Calculated properties

adsorbed Mo monomer on N-modified Cu(100) (¼ ML N) by RPBE (remark: not checked against measurements; the adatom is metastable, as it's lower once it enters or rearranges the surface; the added element's arrangement is assumed) => lowest hopping diffusion barrier 1.528 eV